- NiZnSb in F-43m, (110) top surface, current along [1-10], single crystal with fully diffuse surfaces: r2SCAN + a Boltzmann size-effect model (remark: not checked against measurements; its bulk resistivity comes from a calculation that missed its lab check) thin-film resistivity at 295 K and 5 nm thickness 15.0 μΩ-cm, thin-film resistivity at 295 K and 10 nm thickness 11.8 μΩ-cm, thin-film resistivity at 295 K and 20 nm thickness 9.79 μΩ-cm
- ZrIr in Cmcm, (110) single crystal, transport along [001], fully diffuse surface scattering (p = 0): r2SCAN + a Boltzmann size-effect model (remark: not checked against measurements; its bulk resistivity comes from a calculation that missed its lab check) thin-film resistivity at 295 K and 5 nm thickness 33.8 μΩ-cm, thin-film resistivity at 295 K and 10 nm thickness 24.7 μΩ-cm, thin-film resistivity at 295 K and 20 nm thickness 19.7 μΩ-cm
- LiRhGa2 in Fm-3m, averaged over orientations, single crystal with fully diffuse surfaces: PBEsol + a Boltzmann size-effect model (remark: not checked against measurements; its bulk resistivity comes from a calculation that missed its lab check) thin-film resistivity at 295 K and 5 nm thickness 23.7 μΩ-cm, thin-film resistivity at 295 K and 10 nm thickness 19.7 μΩ-cm, thin-film resistivity at 295 K and 20 nm thickness 17.8 μΩ-cm, thin-film resistivity at 295 K and 50 nm thickness 16.7 μΩ-cm
- OsAl in Pm-3m, grain-boundary-free, perfectly rough surfaces (p = 0), orientationally averaged: r2SCAN+SOC + a Boltzmann size-effect model (remark: not checked against measurements; its bulk resistivity comes from a calculation that missed its lab check) thin-film resistivity at 295 K and 5 nm thickness 13.6 μΩ-cm, thin-film resistivity at 295 K and 10 nm thickness 10.7 μΩ-cm, thin-film resistivity at 295 K and 20 nm thickness 9.15 μΩ-cm, thin-film resistivity at 295 K and 50 nm thickness 8.27 μΩ-cm
- cubic Laves phase Al2La in Fd-3m, averaged over orientations, single crystal with fully diffuse surfaces: PBEsol + a Boltzmann size-effect model (remark: not checked against measurements; its bulk resistivity comes from a calculation that missed its lab check) thin-film resistivity at 295 K and 5 nm thickness 65.6 μΩ-cm, thin-film resistivity at 295 K and 10 nm thickness 57.5 μΩ-cm, thin-film resistivity at 295 K and 20 nm thickness 53.5 μΩ-cm, thin-film resistivity at 295 K and 50 nm thickness 51.3 μΩ-cm
- SrAg5 in P6/mmm, (11-20) top surface, current in that plane and perpendicular to [0001], single crystal with fully diffuse surfaces: r2SCAN + a Boltzmann size-effect model (remark: not checked against measurements; its bulk resistivity comes from a calculation that missed its lab check) thin-film resistivity at 295 K and 5 nm thickness 25.9 μΩ-cm, thin-film resistivity at 295 K and 10 nm thickness 18.3 μΩ-cm, thin-film resistivity at 295 K and 20 nm thickness 14.0 μΩ-cm
- D019 Al$_{3}$Y in P6$_{3}$/mmc, single-crystalline, (10-10) top surface, in-plane current with I ⟂ [0001], specularity parameter p = 0 at all surfaces: r2SCAN + a Boltzmann size-effect model (remark: not checked against measurements; its bulk resistivity comes from a calculation that missed its lab check) thin-film resistivity at 295 K and 5 nm thickness 40.7 μΩ-cm, thin-film resistivity at 295 K and 10 nm thickness 32.5 μΩ-cm, thin-film resistivity at 295 K and 20 nm thickness 27.8 μΩ-cm
- θ-CuGa$_{2}$, (111) single crystal, transport along [1-10], fully diffuse surface scattering (p = 0): r2SCAN + a Boltzmann size-effect model (remark: not checked against measurements; its bulk resistivity comes from a calculation that missed its lab check) thin-film resistivity at 295 K and 5 nm thickness 17.1 μΩ-cm, thin-film resistivity at 295 K and 10 nm thickness 11.9 μΩ-cm, thin-film resistivity at 295 K and 20 nm thickness 9.09 μΩ-cm
- Al$_{2}$NiSc in Cmcm, single-crystalline, (100) top surface, in-plane current with I ⟂ [001], specularity parameter p = 0 at all surfaces: r2SCAN + a Boltzmann size-effect model (remark: not checked against measurements; its bulk resistivity comes from a calculation that missed its lab check) thin-film resistivity at 295 K and 5 nm thickness 33.1 μΩ-cm, thin-film resistivity at 295 K and 10 nm thickness 27.4 μΩ-cm, thin-film resistivity at 295 K and 20 nm thickness 24.2 μΩ-cm
- Rh$_{2}$Si in Pnma, (110) single crystal, transport along [1-10], fully diffuse surface scattering (p = 0): r2SCAN + a Boltzmann size-effect model (remark: not checked against measurements; its bulk resistivity comes from a calculation that missed its lab check) thin-film resistivity at 295 K and 5 nm thickness 76.9 μΩ-cm, thin-film resistivity at 295 K and 10 nm thickness 68.7 μΩ-cm, thin-film resistivity at 295 K and 20 nm thickness 64.9 μΩ-cm
- Hf$_{2}$Si in I4/mcm, grain-boundary-free, perfectly rough surfaces (p = 0), orientationally averaged: r2SCAN+SOC + a Boltzmann size-effect model (remark: not checked against measurements; its bulk resistivity comes from a calculation that missed its lab check) thin-film resistivity at 295 K and 5 nm thickness 54.8 μΩ-cm, thin-film resistivity at 295 K and 10 nm thickness 41.7 μΩ-cm, thin-film resistivity at 295 K and 20 nm thickness 34.7 μΩ-cm, thin-film resistivity at 295 K and 50 nm thickness 30.4 μΩ-cm
- D022 TaNi$_{3}$, single-crystalline, (101) top surface, in-plane current with I ⟂ [010], specularity parameter p = 0 at all surfaces: r2SCAN + a Boltzmann size-effect model (remark: not checked against measurements; its bulk resistivity comes from a calculation that missed its lab check) thin-film resistivity at 295 K and 5 nm thickness 23.5 μΩ-cm, thin-film resistivity at 295 K and 10 nm thickness 17.5 μΩ-cm, thin-film resistivity at 295 K and 20 nm thickness 14.2 μΩ-cm
- delta-Ni$_{3}$Sb, upper face (100), I along [001], single grain, diffuse surfaces (p = 0), lattice parameters with a less than b: r2SCAN + a Boltzmann size-effect model (remark: not checked against measurements; its bulk resistivity comes from a calculation that missed its lab check) thin-film resistivity at 295 K and 5 nm thickness 18.9 μΩ-cm, thin-film resistivity at 295 K and 10 nm thickness 15.3 μΩ-cm, thin-film resistivity at 295 K and 20 nm thickness 13.4 μΩ-cm
- L10 TiGa, (001) single crystal, transport along [100], fully diffuse surface scattering (p = 0): r2SCAN + a Boltzmann size-effect model (remark: not checked against measurements; its bulk resistivity comes from a calculation that missed its lab check) thin-film resistivity at 295 K and 5 nm thickness 16.7 μΩ-cm, thin-film resistivity at 295 K and 10 nm thickness 14.3 μΩ-cm, thin-film resistivity at 295 K and 20 nm thickness 13.1 μΩ-cm
- Heusler Cu$_{2}$ZrAl, grain-boundary-free, perfectly rough surfaces (p = 0), orientationally averaged: r2SCAN + a Boltzmann size-effect model (remark: not checked against measurements; its bulk resistivity comes from a calculation that missed its lab check) thin-film resistivity at 295 K and 5 nm thickness 28.9 μΩ-cm, thin-film resistivity at 295 K and 10 nm thickness 22.8 μΩ-cm, thin-film resistivity at 295 K and 20 nm thickness 19.6 μΩ-cm, thin-film resistivity at 295 K and 50 nm thickness 17.9 μΩ-cm
- C49 ZrSi$_{2}$, (100) single crystal, transport along [001], fully diffuse surface scattering (p = 0): r2SCAN + a Boltzmann size-effect model (remark: not checked against measurements; its bulk resistivity comes from a calculation that missed its lab check) thin-film resistivity at 295 K and 5 nm thickness 31.8 μΩ-cm, thin-film resistivity at 295 K and 10 nm thickness 22.6 μΩ-cm, thin-film resistivity at 295 K and 20 nm thickness 17.4 μΩ-cm
- C54 TiGe$_{2}$, (001) top surface, in-plane current perpendicular to [110], single crystal, fully diffuse surfaces, axes chosen so that a < b < c: r2SCAN + a Boltzmann size-effect model (remark: not checked against measurements; its bulk resistivity comes from a calculation that missed its lab check) thin-film resistivity at 295 K and 5 nm thickness 22.7 μΩ-cm, thin-film resistivity at 295 K and 10 nm thickness 18.5 μΩ-cm, thin-film resistivity at 295 K and 20 nm thickness 16.0 μΩ-cm
- epsilon1-Cu3Ge in Pmmn, (101) top surface, current in that plane and perpendicular to [010], single crystal with fully diffuse surfaces, with the a axis shorter than b: r2SCAN + a Boltzmann size-effect model (remark: not checked against measurements; its bulk resistivity comes from a calculation that missed its lab check) thin-film resistivity at 295 K and 5 nm thickness 18.9 μΩ-cm, thin-film resistivity at 295 K and 10 nm thickness 13.4 μΩ-cm, thin-film resistivity at 295 K and 20 nm thickness 10.5 μΩ-cm
- NaCl-type SnP, grain-boundary-free, perfectly rough surfaces (p = 0), orientationally averaged: r2SCAN+SOC + a Boltzmann size-effect model (remark: not checked against measurements; its bulk resistivity comes from a calculation that missed its lab check) thin-film resistivity at 295 K and 5 nm thickness 18.9 μΩ-cm, thin-film resistivity at 295 K and 10 nm thickness 14.1 μΩ-cm, thin-film resistivity at 295 K and 20 nm thickness 11.5 μΩ-cm, thin-film resistivity at 295 K and 50 nm thickness 10.1 μΩ-cm
- Cu$_{3}$Sn in P6$_{3}$/mmc, grain-boundary-free, perfectly rough surfaces (p = 0), orientationally averaged: r2SCAN+SOC + a Boltzmann size-effect model (remark: not checked against measurements; its bulk resistivity comes from a calculation that missed its lab check) thin-film resistivity at 295 K and 5 nm thickness 16.6 μΩ-cm, thin-film resistivity at 295 K and 10 nm thickness 12.1 μΩ-cm, thin-film resistivity at 295 K and 20 nm thickness 9.71 μΩ-cm, thin-film resistivity at 295 K and 50 nm thickness 8.22 μΩ-cm
- MoIr3 in P63/mmc, (10-10) top surface, current in that plane and perpendicular to [0001], single crystal with fully diffuse surfaces: r2SCAN + a Boltzmann size-effect model (remark: not checked against measurements; its bulk resistivity comes from a calculation that missed its lab check) thin-film resistivity at 295 K and 5 nm thickness 24.7 μΩ-cm, thin-film resistivity at 295 K and 10 nm thickness 19.9 μΩ-cm, thin-film resistivity at 295 K and 20 nm thickness 17.3 μΩ-cm
- L12 NbZn$_{3}$, grain-boundary-free, perfectly rough surfaces (p = 0), orientationally averaged: r2SCAN + a Boltzmann size-effect model (remark: not checked against measurements; its bulk resistivity comes from a calculation that missed its lab check) thin-film resistivity at 295 K and 5 nm thickness 25.5 μΩ-cm, thin-film resistivity at 295 K and 10 nm thickness 18.7 μΩ-cm, thin-film resistivity at 295 K and 20 nm thickness 15.1 μΩ-cm, thin-film resistivity at 295 K and 50 nm thickness 12.8 μΩ-cm
- beta1-PdZn, (100) single crystal, transport along [010], fully diffuse surface scattering (p = 0): r2SCAN + a Boltzmann size-effect model (remark: not checked against measurements; its bulk resistivity comes from a calculation that missed its lab check) thin-film resistivity at 295 K and 5 nm thickness 26.3 μΩ-cm, thin-film resistivity at 295 K and 10 nm thickness 16.0 μΩ-cm, thin-film resistivity at 295 K and 20 nm thickness 10.4 μΩ-cm
- ScCu2Si2 in I4/mmm, averaged over orientations, single crystal with fully diffuse surfaces: RPBE + a Boltzmann size-effect model (remark: not checked against measurements; its bulk resistivity comes from a calculation that missed its lab check) thin-film resistivity at 295 K and 5 nm thickness 27.7 μΩ-cm, thin-film resistivity at 295 K and 10 nm thickness 19.7 μΩ-cm, thin-film resistivity at 295 K and 20 nm thickness 15.3 μΩ-cm, thin-film resistivity at 295 K and 50 nm thickness 12.6 μΩ-cm
- Ti$_{2}$InC MAX phase, (10-11) single crystal, transport along [-12-10], fully diffuse surface scattering (p = 0): r2SCAN + a Boltzmann size-effect model (remark: not checked against measurements; its bulk resistivity comes from a calculation that missed its lab check) thin-film resistivity at 295 K and 5 nm thickness 29.0 μΩ-cm, thin-film resistivity at 295 K and 10 nm thickness 18.7 μΩ-cm, thin-film resistivity at 295 K and 20 nm thickness 13.3 μΩ-cm
- CuS$_{2}$ in Pnnm, single-crystalline, (011) top surface, in-plane current with I ⟂ [100], specularity parameter p = 0 at all surfaces: r2SCAN + a Boltzmann size-effect model (remark: not checked against measurements; its bulk resistivity comes from a calculation that missed its lab check) thin-film resistivity at 295 K and 5 nm thickness 40.6 μΩ-cm, thin-film resistivity at 295 K and 10 nm thickness 33.1 μΩ-cm, thin-film resistivity at 295 K and 20 nm thickness 29.1 μΩ-cm
- NiAs-type IrSn in P6$_{3}$/mmc, grain-boundary-free, perfectly rough surfaces (p = 0), orientationally averaged: r2SCAN+SOC + a Boltzmann size-effect model (remark: not checked against measurements; its bulk resistivity comes from a calculation that missed its lab check) thin-film resistivity at 295 K and 5 nm thickness 25.5 μΩ-cm, thin-film resistivity at 295 K and 10 nm thickness 19.6 μΩ-cm, thin-film resistivity at 295 K and 20 nm thickness 16.5 μΩ-cm, thin-film resistivity at 295 K and 50 nm thickness 14.6 μΩ-cm
- Nb$_{2}$B$_{3}$ in Cmcm, (010) single crystal, transport along [001], fully diffuse surface scattering (p = 0): r2SCAN + a Boltzmann size-effect model (remark: not checked against measurements; its bulk resistivity comes from a calculation that missed its lab check) thin-film resistivity at 295 K and 5 nm thickness 13.6 μΩ-cm, thin-film resistivity at 295 K and 10 nm thickness 11.3 μΩ-cm, thin-film resistivity at 295 K and 20 nm thickness 10.0 μΩ-cm
- LiPt in P-6m2, averaged over orientations, single crystal with fully diffuse surfaces: RPBE + a Boltzmann size-effect model (remark: not checked against measurements; its bulk resistivity comes from a calculation that missed its lab check) thin-film resistivity at 295 K and 5 nm thickness 21.5 μΩ-cm, thin-film resistivity at 295 K and 10 nm thickness 14.5 μΩ-cm, thin-film resistivity at 295 K and 20 nm thickness 10.5 μΩ-cm, thin-film resistivity at 295 K and 50 nm thickness 7.96 μΩ-cm
- fluorite-type AuIn$_{2}$, grain-boundary-free, perfectly rough surfaces (p = 0), orientationally averaged: r2SCAN + a Boltzmann size-effect model (remark: not checked against measurements; its bulk resistivity comes from a calculation that missed its lab check) thin-film resistivity at 295 K and 5 nm thickness 18.1 μΩ-cm, thin-film resistivity at 295 K and 10 nm thickness 13.1 μΩ-cm, thin-film resistivity at 295 K and 20 nm thickness 10.4 μΩ-cm, thin-film resistivity at 295 K and 50 nm thickness 8.71 μΩ-cm
- CaCu5-type LaCu$_{5}$ in P6/mmm, single-crystalline, (0001) top surface, in-plane current with I ⟂ [11-20], specularity parameter p = 0 at all surfaces: r2SCAN + a Boltzmann size-effect model (remark: not checked against measurements; its bulk resistivity comes from a calculation that missed its lab check; the phonons aren't converged) thin-film resistivity at 295 K and 5 nm thickness 44.7 μΩ-cm, thin-film resistivity at 295 K and 10 nm thickness 39.3 μΩ-cm, thin-film resistivity at 295 K and 20 nm thickness 36.4 μΩ-cm
- CaCu4In in F-43m, averaged over orientations, single crystal with fully diffuse surfaces: r2SCAN + a Boltzmann size-effect model (remark: not checked against measurements; its bulk resistivity comes from a calculation that missed its lab check) thin-film resistivity at 295 K and 5 nm thickness 26.4 μΩ-cm, thin-film resistivity at 295 K and 10 nm thickness 20.4 μΩ-cm, thin-film resistivity at 295 K and 20 nm thickness 17.3 μΩ-cm, thin-film resistivity at 295 K and 50 nm thickness 15.4 μΩ-cm